Computed values

formula	space group	functional	density [g/cm³]	mean distance to the nearest neighbour [Å]	lattice constant a [Å]	lattice constant b [Å]	lattice constant c [Å]	β of the conventional cell [°]
ScInGa<sub>2</sub>Al<sub>4</sub>O<sub>12</sub>	Pm, no. 6	PBEsol	4.744	1.866	6.111	3.033	11.71	104.9